[HSE06-D3//r2SCAN+rVV10] Co(acac)2 adsorbed on α-cristobalite SiO2(101) with 4.9 single silanols per nm², molecular adsorption, coverage 0.61 nm⁻² (remark: the same calculation in r2SCAN+rVV10 missed its lab check): adsorption energy (negative if bound) = -1.39 eV